Calculated properties

crystal	system	method	difference between the direct and fundamental band gaps (G0W0 from r2SCAN) [eV]
chalcopyrite cadmium tin phosphide	start: r²SCAN	G₀W₀@r2SCAN	0.00